First-principles data

crystal, symmetry, case, theory, remark, magnetic moment [μB per atom], lab value
Fe3Zn, "Pm-3m, no. 221", -, r2SCAN+SOC, -, 1.95, -
Zr2CoIr3In2, "C222, no. 21", +3% biaxial strain in the (010) plane, HSEsol, -, 0.17, -
DyIrSi3, "I4mm, no. 107", +1% uniaxial strain along [100], PBEsol+SOC, -, 0.90, -
Sc3CoPd2, "P4/mmm, no. 123", -, DFT (PBEsol), -, 0.07, -
Ba2IrPtO6, "Fm-3m, no. 225", -, DFT (r2SCAN), not the ground state; doubtful, 0.32, -
ZrTi3Pb2O4, "Amm2, no. 38", -, hybrid DFT (HSE06), -, 0.29, -
Nb2MoIn9, "Fmmm, no. 69", -, DFT (r2SCAN), -, 0.07, -
PtNi3, "R-3m, no. 166", +4.5% shear strain between [1-100] and [0001], DFT (r2SCAN), -, 0.65, unstrained Ni0.75Pt0.25 (alloy): saturation moment per atom 0.44 μB
CoPt8, "I4/mmm, no. 139", at 15 GPa, mBEEF, -, 0.37, -
GdGa3O6, "R3, no. 146", -2.4% uniaxial strain along [0001], PBEsol+SOC, -, 0.70, -
MnCu2Al, Fm-3m, on the lattice of MnNi2Al, TM, -, 0.86, "unstrained MnCu2Al (L2_1 (Heusler), Fm-3m): saturation moment per atom 1 μB (approximate, per Mn atom, fully ordered, extrapolated to 0 K)"
D022 VPd3, -, +1.5% shear strain between [100] and [001], r2SCAN+rVV10, -, 0.31, -